Within r2SCAN+rVV10, the initially clean (111) surface of Cu2O after 0.8 O per nm² have each been replaced by 2 Cl (in-plane supercell area: 1.24 nm2) (remark: a rebuilt layer, which a real surface needn't reach; from a provisional projection; its electronic state is in doubt) is found to have a mean ICOHP of the intact back bonds to Cu, O before the modification (surface Cu bonded to 1 Cl of the added atoms) of -1.31 eV and a mean ICOHP of the intact back bonds to Cu, O after the modification (surface Cu bonded to 1 Cl of the added atoms) of -1.20 eV.